Calculated properties

non-crystalline InGaZnO4, O atom (neighbours Zn at 2.07 Å (which has 4 O), In at 2.20 Å (5 O), In at 2.29 Å (5 O), In at 2.36 Å (5 O); 2.4 Å from the defect) at an O vacancy holding one H (charge -1; as H on metal; the missing O was bonded to 3 In; nearest metals In at 1.9 Å, In at 2.0 Å, In at 2.2 Å, Zn at 3.0 Å and In at 3.1 Å) by LAK on r²SCAN geometries (remark: such values missed their lab check; a learned potential made the glass; it may ionize in a larger cell; metals trap two of the electrons, and in HSE06 such forms are almost never as stable as charge +1) => ¹⁷O quadrupole coupling constant (C_Q) 4.40 MHz, asymmetry parameter η of the electric field gradient tensor 0.57